Computed values

Calculations on LiCuCO3 (Cmcm) with DFT-HSE06 yield a calculated minimum direct energy gap of 2.71 eV.
Calculations on Li3NbS4 (P-43m) with DFT-HSE06 yield a calculated minimum direct energy gap of 4.07 eV.
Calculations on As4OS4 (C2/c) with DFT-HSE06 yield a calculated minimum direct energy gap of 2.39 eV.
With DFT-HSE06, we obtain for SrSnN2 (R-3m) a calculated minimum direct energy gap of 2.16 eV.